Calculated properties

orthorhombic HfTiSi₄ [F222, #22] / PET-OMat-S (machine-learned potential) / shear modulus (Hill average) 90.92 GPa / Young's modulus (Hill average) 222.4 GPa
monoclinic PdCu₄Al₄Sn [Cm, #8] / PET-OMat-S (machine-learned potential) / shear modulus (Hill average) 48.62 GPa / Young's modulus (Hill average) 126.2 GPa
SnSi4C5 [R3m] / PET-MAD-S 1.6 (machine-learned potential) / shear modulus (Hill average) 147.8 GPa / Young's modulus (Hill average) 353.3 GPa / elastic constant C11 418.9 GPa / elastic constant C12 94.01 GPa / elastic constant C13 59.01 GPa / elastic constant C33 479.3 GPa
cubic Rb₂SeBr₆ [Fm3̄m, #225] / DFT (PBEsol) / shear modulus (Hill average) 7.21 GPa / Young's modulus (Hill average) 18.39 GPa / elastic constant C11 20.54 GPa / elastic constant C12 10.31 GPa / elastic constant C44 9.07 GPa
cubic Co₂RuAl [Fm3̄m, #225] / PET-OMat-S (machine-learned potential) / shear modulus (Hill average) 57.25 GPa / Young's modulus (Hill average) 155.8 GPa / elastic constant C11 205.2 GPa / elastic constant C12 177.2 GPa / elastic constant C44 131.2 GPa / Poisson's ratio (Hill average) 0.361
B1 carborundum / PET-MAD-S 1.6 (machine-learned potential) / shear modulus (Hill average) 251.6 GPa / Young's modulus (Hill average) 566.5 GPa / elastic constant C11 444.0 GPa / elastic constant C12 156.5 GPa / elastic constant C44 365.9 GPa [experiment: SiC (α, P63mc): shear modulus 200 GPa, Young's modulus 410 GPa (ceramic of density 3.10 g/cm3)]
cubic CoPtAl [F4̄3m, #216] / EAM (force field) / shear modulus (Hill average) 16.98 GPa / Young's modulus (Hill average) 49.26 GPa / elastic constant C11 197.5 GPa / elastic constant C12 152.0 GPa / elastic constant C44 13.93 GPa / Poisson's ratio (Hill average) 0.451
Co2Ni2GeSi3 [Pm] / SevenNet-0 (machine-learned potential) / shear modulus (Hill average) 44.21 GPa / Young's modulus (Hill average) 122.2 GPa / Poisson's ratio (Hill average) 0.383 / longitudinal speed of sound in a polycrystal 5.920 km/s / transverse speed of sound in a polycrystal 2.583 km/s / elastic Debye temperature 376.4 K
trigonal TaNbVN₃ [P3m1, #156] / SevenNet-l3i5 (machine-learned potential) / shear modulus (Hill average) 111.3 GPa / Young's modulus (Hill average) 283.5 GPa / elastic constant C11 337.2 GPa / elastic constant C12 99.33 GPa / elastic constant C13 132.3 GPa / elastic constant C33 526.0 GPa
hexagonal HfWN₂ [P6̄, #174] / PET-MAD-S 1.6 (machine-learned potential) / shear modulus (Hill average) 159.6 GPa / Young's modulus (Hill average) 403.0 GPa / elastic constant C11 457.9 GPa / elastic constant C12 204.7 GPa / elastic constant C13 161.7 GPa / elastic constant C33 576.3 GPa
tetragonal Co₄NiAl₅ [P4/m, #83] / SevenNet-0 (machine-learned potential) / shear modulus (Hill average) 68.68 GPa / Young's modulus (Hill average) 183.0 GPa / elastic constant C11 273.0 GPa / elastic constant C12 118.4 GPa / elastic constant C13 155.2 GPa / elastic constant C33 234.3 GPa
PtIn2 [Fm-3m] / PET-OMat-S (machine-learned potential) / shear modulus (Hill average) 22.58 GPa / Young's modulus (Hill average) 62.32 GPa / elastic constant C11 112.7 GPa / elastic constant C12 73.48 GPa / elastic constant C44 24.83 GPa / Poisson's ratio (Hill average) 0.380
tetragonal W₂PtAl₅ [P4/mmm, #123] / EAM (force field) / shear modulus (Hill average) 28.14 GPa / Young's modulus (Hill average) 78.42 GPa / elastic constant C11 166.6 GPa / elastic constant C12 145.9 GPa / elastic constant C13 105.7 GPa / elastic constant C33 118.5 GPa
rhombohedral In₃Ga₄As₇ [R3m, #160] / PET-MAD-S 1.6 (machine-learned potential) / shear modulus (Hill average) 32.16 GPa / Young's modulus (Hill average) 81.55 GPa / elastic constant C11 104.8 GPa / elastic constant C12 36.51 GPa / elastic constant C13 30.99 GPa / elastic constant C33 121.3 GPa
hexagonal InGaS₂ [P6̄m2, #187] / PET-OMat-S+D3(BJ) (machine-learned potential) / shear modulus (Hill average) 18.15 GPa / Young's modulus (Hill average) 45.87 GPa / elastic constant C11 87.86 GPa / elastic constant C12 26.69 GPa / elastic constant C13 11.66 GPa / elastic constant C33 41.08 GPa
KMnAs [P4/nmm] / PET-OMat-S (machine-learned potential) / shear modulus (Hill average) 12.58 GPa / Young's modulus (Hill average) 24.04 GPa / Poisson's ratio (Hill average) -0.045 / longitudinal speed of sound in a polycrystal 2.486 km/s / transverse speed of sound in a polycrystal 1.795 km/s / elastic Debye temperature 200.4 K